DFT results

Calculations on ZnSiBi2 (I-42d) with r²SCAN yield a formation energy of 0.19 eV atom⁻¹.

With r2SCAN+U, we obtain for the copper(II) chromite(001) surface (I4_1/amd, No. 141) a surface energy per unit area of 1.32 J/m^2.

With r2SCAN+rVV10, we obtain for Li3Cu2Zn4 (P-3m1, No. 164) a shear elastic modulus of 37 GPa and an elastic modulus (E) of 95 GPa.

With r²SCAN, we obtain for Zr3Mn4Si4 (Immm, No. 71) a formation energy of -0.66 eV atom⁻¹.

Calculations on KMn2N2 (I4/mmm, No. 139) with r²SCAN (remark: the magnetic order is undecided) yield a net magnetization of 0.00 μB/atom.

With r2SCAN+rVV10, we obtain for the Ir2SnSb(010) surface (Pmc2_1, No. 26) a surface energy per unit area of 1.64 J/m^2.

With r²SCAN, we obtain for the (210) surface of YPdSn (Pnma) a surface energy per unit area of 1.20 J/m^2.

Calculations on BaSrHfZrO6 (F-43m) with an optimally tuned hybrid with spin-orbit coupling yield a theoretical energy gap of 5.66 eV.

Calculations on the point defect H_i in AgCuHgSiSe4 (I-4, No. 82) with r2SCAN, against HSE06's band edges yield an E_f(H_i⁺, E_F = E_VBM) of 0.80 eV.

Calculations on RhBiSb (P21/c) with r²SCAN yield a density of 10.21 g/cm^3, an energy above the convex hull of competing phases of -11 meV per atom, a cohesion energy of 3.80 eV atom⁻¹ and a density of states at the Fermi level of 0.09 per eV per atom.

Calculations on Ti3Be2 (P4/mbm, No. 127) (non-spin-polarized) with r²SCAN yield a formation energy of 0.01 eV atom⁻¹.

With r2SCAN+rVV10, we obtain for La3TlO (Pm-3m) a shear elastic modulus of 40 GPa and an elastic modulus (E) of 101 GPa.

Calculations on monoclinic cadmium orthotellurate with r²SCAN yield a depth of the in-gap state of the self-trapped hole of 1.32 eV, a self-trapping energy for holes of 0.34 eV and an O-centered hole polaron level depth of 1.32 eV.

With PBEsol, we obtain for CaPtGe (Pnma, No. 62) a formation energy of -0.93 eV atom⁻¹.

Calculations on CaLa2Te4 (I-42d, No. 122) with HSE06 yield a theoretical direct gap E_g^dir of 1.85 eV and a theoretical E_g^SOC of 1.53 eV.

Calculations on the Zr6O2N(11-21) surface (P-31m, No. 162) with r²SCAN yield a surface energy per unit area of 1.69 J/m^2.